Computed values

## Ta-doped 2H-WSe2 (P63/mmc) with 3.12% of W sites substituted (5.0×10²⁰ cm⁻³), bulk layered material, ordered neutral dopants, lattice constants fixed at pristine r2SCAN+rVV10 values, SOC neglected
r2SCAN on r2SCAN+rVV10 geometries results
remark: not checked against measurements
band velocity renormalization v/v_undoped at the Fermi surface (corrected for Brillouin-zone folding): 0.97
spectral weight of the unfolded band at the Fermi surface: 79 %
Ta band character at EF: 6.0 %
Fermi-surface band character from the original atom on the dopant site, before substitution: 2.3 %

## (001)Si/SiO2 structure (model no. 4), O atom (bonded to 2 Si at 1.60 Å with an angle of 148°; 3.4 Å from the defect's centre; 6.6 Å into the amorphous SiO2 from the interface) at a Si dangling bond (backed by three O) (charge 0; spin moment 1 μB; 3.3 Å into the amorphous SiO2 from the interface) in a stack
HSE06 ΔSCF results
remark: atoms' shifts narrowly missed their lab check; one small model of the interface; the mean of any spin-split line
O 1s chemical shift relative to the same atom in the absence of the defect: 0.00 eV

## reaction TaCl2* + H* → TaCl* + HCl* on Al-terminated Al3Ta(110)
harmonic transition-state theory on RPBE//rev-vdW-DF2 results
remark: only an estimate, as no saddle converged
log10 of the forward reaction rate per site in s⁻¹ at unit coverages and 200 °C: -5.0
log10 of the forward reaction rate per site in s⁻¹ at unit coverages and 300 °C: -1.6
log10 of the forward reaction rate per site in s⁻¹ at unit coverages and 400 °C: 0.7
log10 of the reverse reaction rate per site in s⁻¹ at unit coverages and 300 °C: 9.6

## Al (Fm-3m), Ti-P pair (Ti on Al's site and P on Al's site), 108-site supercell, 4.18 Å apart, on lattice sites 3.99 Å apart, sharing 4 host neighbours
r2SCAN results
remark: this method missed its lab check on indium's pairs in Cu and Ag
Eb (positive if bound): 0.130 eV

## B33 HfPt (Cmcm), r²SCAN meta-GGA geometry, axes labelled b, c, a from longest to shortest
r2SCAN results
remark: the lattice has imaginary phonons at 295 K in one or more functionals
specific Sharvin conductance, (111) plane: 0.484 ×10¹⁵ S/m²

## B at an W site in a-WN, mean of the per-site values
r2SCAN results
remark: not checked against measurements; a learned potential made the glass
E_sub (vs. bulk B and bulk W): 0.32 eV

## monoclinic ZrO2 (P21/c), Zr vacancy paired with an O vacancy, charge -1, spin 1/2, on the O site with 3 Zr at a mean 2.09 Å, about C1 symmetry, nucleus: O with 2 Zr at 2.15 to 2.22 Å, with the most spin
r2SCAN on HSE06 geometries results
remark: this charge is never the stable one; in a test radical the isotropic part was over 25% off the all-electron value
isotropic hyperfine interaction with the oxygen-17 nucleus: -94.1 MHz
anisotropic part b of the ¹⁷O hyperfine interaction (A∥ = a_iso + 2b): -124 MHz

## fluorinated rutile SnO2(110), with 9.3 F per nm², reaction Sn* + 4 F* + 3 Hhfac(g) → Sn vacancy + SnF(hfac)3(g) + 3 HF(g) at a top Sn atom (originally bonded to 5 O and 1 F), 1.29 nm² cell
RPBE//r2SCAN+rVV10 results
remark: r2SCAN+rVV10 missed its lab check on which materials etch; sensitive to the slab's thickness
ΔE_rxn per atom removed (overall reaction): 3.42 eV

## gaseous CF3CH2OH, name: 2,2,2-trifluoroethanol
ωB97M-V//ωB97X-D3(BJ) results
O 2p weight in the hole orbital created by vertical ionization: 69 %
C 2p weight in the hole orbital created by vertical ionization: 11 %
F 2p weight in the hole orbital created by vertical ionization: 8 %
H 1s weight in the hole orbital created by vertical ionization: 8 %
RMS radius of the vertically ionized orbital: 1.4 Å

## gas-phase dissociation ZnEt(vinyl)⁺ → Zn(vinyl) + C2H5⁺
ωB97M-V//ωB97X-D3(BJ) results
remark: not checked against measurements
E_diss at 0 K: 2.37 eV

## (Nd, F) co-doped rutile TiO2 with 1 Nd replacing Ti and 1 F replacing O in 8 formula units, configuration: lowest energy found, geometry: stress-free, space group: P1, axes: ideal rutile with a ≤ b, single domain, 0 K, fixed strain
LDA results
remark: the same calculation in r2SCAN+rVV10 missed its lab check; the rutile cell is partly reconstructed; the cell is polar, so this may be a frozen ferroelectric's response; undoped rutile TiO2 comes out much too soft
relative permittivity εr in the c direction from the D–E chord between ±1 MV/cm: 43.9
field-induced polarisation along c at 1 MV/cm, stiffer sense: 3.75 μC cm⁻²
charged energy density at 1 MV/cm along c, in the less polarisable sense: 1.86 J/cm³
field-induced polarisation along c at 1 MV/cm, softer sense: 3.85 μC cm⁻²
energy storage density at 1 MV/cm in the softer direction along the c axis: 1.93 J/cm³

## lanthanum substituting for aluminum at the 180-degree domain wall on (10-10) in wurtzite AlN, zigzag-type IDB*, defect charge state 0, defect coverage of one per 93 Å² of wall, planar wall displacement
HSE06 on r2SCAN+rVV10 geometries results
remark: not checked against measurements
Ea for the wall step through the defect, easier direction: 3.425 eV
migration barrier for the domain-wall step through the defect, harder direction: 3.472 eV
ΔE_barrier for the DW to pass the defect, overall, easier direction: 3.542 eV
overall energy barrier for the domain wall to pass the defect, harder direction: 3.590 eV
energy barrier for moving the defect-free domain wall over the same wall area: 3.071 eV

## Co (Fm-3m), freestanding NW (wire axis ∥ [111], D = 0.56 nm), 14 atoms/cell
r2SCAN on rescaled PBEsol geometries results
remark: not checked against measurements
energy ΔE above the bulk crystalline phase (T = 0 K): 1.390 eV atom⁻¹
surface excess energy based on nominal area at 0 K: 2.90 J m⁻²

## electron-impact ion-pair formation of Ni⁺ and Br⁻ from gas-phase NiBr
B2GP-PLYP-D3(BJ)//ωB97X-D3(BJ) results
remark: not checked against measurements
0 K thermochemical limit for the reaction: 7.79 eV

## two-atom system of uncharged Ti and Ag in free space, lowest state identified, negative values mean the silver end is negative
scalar-relativistic r2SCAN results
μ(R = 0.25 Å): 0.60 D
μ(R = 0.3 Å): 1.23 D
μ(R = 0.35 Å): 1.29 D
μ(R = 0.4 Å): 1.50 D
μ(R = 0.45 Å): 2.07 D
μ(R = 0.5 Å): -2.94 D

## non-crystalline AlOF, reaction Al* + 3 F* + 3 Si(CH3)3(OCH3)(g) → Al vacancy + Al(OCH3)3(g) + 3 SiF(CH3)3(g) at a top Al atom (originally bonded to 4 F and 2 O), restructured surface, 1.39 nm² supercell
rev-vdW-DF2//r2SCAN+rVV10 results
remark: r2SCAN+rVV10 missed its lab check on which materials etch; one site of one small amorphous model
ΔE_rxn per atom removed (overall reaction): 4.65 eV

## gaseous InBr3(PMe3), name: tribromo(trimethylphosphine)indium
ωB97X-D3(BJ) results
charge on the In atom from Hirshfeld population analysis (HPA): 0.37 e
Hirshfeld charge on each Br atom: -0.27 e
Hirshfeld charge on the trimethylphosphine ligand: 0.45 e

## methylated a-SiO2 slab modeling SiOCH, bearing 2.8 Si-CH3 groups and 1.4 OH groups per nm², reaction WF6 → WF5* + F* (opening one of the surface's Si-O bonds), at a gas pressure of 10 Pa, in a 1.45 nm² simulation cell
transition-state theory on optB88-vdW//r2SCAN+rVV10 results
remark: r2SCAN+rVV10 missed its lab check on sticking probabilities; one patch of a glass that a learned potential made; the slab may have a lower form; with estimated vibrations
common logarithm of the forward reaction rate coefficient (per second, from the adsorbed state) at 250 °C: 0.6

## KTaO3 perovskite, (001) film at +1% biaxial strain, space group Amm2
r2SCAN+rVV10 results
remark: not checked against measurements
strain energy referenced to the fully relaxed, stress-free cell: 17.8 meV per formula unit
in-plane stress (σxx + σyy)/2 (tensile positive): 4.0 GPa

## gas-phase reaction BiCl2(OiPr) → BiCl2 + OiPr
a collision-limit estimate on r2SCAN-D4//PBE0-D3(BJ) results
remark: not checked against measurements
log10 of an upper bound on the high-pressure rate constant in s⁻¹ at 200 °C: -7.9
log10 of an upper bound on the high-pressure rate constant in s⁻¹ at 300 °C: -3.1
log10 of an upper bound on the high-pressure rate constant in s⁻¹ at 400 °C: 0.3

## polar o-HfO2 with 6.25% of the cations replaced by Al and 1.56% of the O sites left vacant as compensation, ε = 0% (biaxial), (001) film, Hf30Al2O63 SQS supercell, uniform P reversal, spacer and polar layers trading places
LDA results
remark: not checked against measurements
polarization switching barrier: 49.1 meV per formula unit
relative energy of the reversed state (initial state = 0, dopants not redistributed): 25.3 meV per formula unit
Ps = ΔP/2 along the c axis: 47.1 μC cm⁻²

## bcc Mo(110) / L12 Ni3Si(111) junction, stack order bottom → top, 12:4 coincidence-lattice match, strained by at most 2.5%, twist angle 7° between consecutive crystals' close-packed rows
PBEsol results
remark: the same calculation in r2SCAN missed its lab check; an idealized interface
Wa for Ni3Si over Mo: 4.60 J m⁻²

## adsorbed HN(CH3)2 on Si-terminated C54-TiSi2(111)
rev-vdW-DF2 results
ZPE change on adsorption: 0.08 eV
net charge of the adsorbed species by Bader analysis: 0.00 e
change in work function due to adsorption of one adsorbate per 1.36 nm²: -0.98 eV
highest-frequency harmonic mode of the adsorbate: 3301 cm-1

## corundum (Al2O3), C substitutional on O, defect charge +1, electron spin 1/2, point symmetry ~C1
PBEsol on HSE06 geometries results
remark: this charge is never the stable one
spin population summed over all Al atoms: 0.11 electrons
spin population summed over all C atoms: 0.63 electrons
spin population summed over all O atoms: 0.26 electrons

## gaseous InCl2(O2CH)
PBE0-D3(BJ) results
molecular dipole moment: 2.20 D
HOMO energy level: -9.30 eV
calculated HOMO-LUMO separation: 6.99 eV
zero-point vibrational energy (ZPVE): 68.8 kJ mol⁻¹
S°(298 K): 374 J/(mol K)
harmonic vibrational frequency of the most intense IR band: 1608 cm-1

## ligand-exchange intermediate for TiBr4(g) + AlH3(g) → TiHBr3(g) + AlH2Br(g), singlet state, after bond formation but before bond cleavage
r2SCAN-D4//ωB97X-D3(BJ) results
remark: not checked against measurements
relative enthalpy at 298 K (vs. separated reactants): -77.0 kJ mol⁻¹

## monolayer GeSe in the SnS structure, at +1% biaxial strain, in a form with the polar displacement turned along the zigzag axis, on the polar form's lattice
r2SCAN+rVV10 results
remark: not checked against measurements
total energy minus that of the polar form: 573.54 meV per 4-atom cell

## surface reaction W(CH2)(CH3)_ads → W(CH3)_ads + CH2_ads on tetragonal WSi2(112), Si termination
harmonic transition-state theory on rev-vdW-DF2 results
remark: this method missed its lab check on barriers
log10 of the forward rate constant in s⁻¹ at 200 °C: 1.0
log10 of the forward rate constant in s⁻¹ at 300 °C: 3.2
log10 of the forward rate constant in s⁻¹ at 400 °C: 4.8

## layered hexagonal (held flat) GaN with Sc on 33.3% of the cation sites, with the dopants filling adjacent basal planes in turn, stress-free, Ga32Sc16N48 cell
r2SCAN+rVV10 results
V per cation: 23.39 Å3
ratio of lattice constants c/a: 1.276

## L10 NiZn, single-crystalline, specularity parameter p = 0, average over crystal orientations
r2SCAN + a Boltzmann size-effect model results
remark: not checked against measurements; its bulk resistivity comes from a calculation that missed its lab check
film resistivity ρ at t = 5 nm, T = 295 K: 14.4 micro-ohm cm
film resistivity ρ at t = 10 nm, T = 295 K: 9.56 micro-ohm cm
film resistivity ρ at t = 20 nm, T = 295 K: 6.89 micro-ohm cm
film resistivity ρ at t = 50 nm, T = 295 K: 5.15 micro-ohm cm

## clean Mo(110) surface, reaction MoCp2H2 → C10H11Mo* + H* (by C-H scission; MoCp2H2 = bis(cyclopentadienyl)dihydridomolybdenum) at a full inhibitor layer of butanethiol (bound by BuSH → C4H9S* + ½ H2; 5.9 per nm²), 1.54 nm² supercell
rev-vdW-DF2//r2SCAN+rVV10 results
remark: not checked against measurements; a structure isn't fully relaxed; from a constrained structure, not a true saddle; the inhibitors move aside, over an unknown barrier
ΔE‡ relative to the separated reactants: 4.87 eV
ΔE‡ (from the adsorbed state): 5.22 eV
ΔETS, inhibited minus uninhibited surface, each at its best site: 7.63 eV

## monoclinic HfO2, Ta substitutional on Hf, charge -1, spin 1, about C1 symmetry, nucleus: Hf with 7 O at 2.06 to 2.24 Å, 4.04 Å from the atom with the most spin
PBEsol on HSE06 geometries results
remark: hardly checked against measurements for such a metal; the isotropic part lacks core polarization
isotropic hyperfine coupling constant of ¹⁷⁷Hf: 4.39 MHz
axial part (A∥ − A_iso)/2 of the ¹⁷⁷Hf hyperfine tensor: 0.37 MHz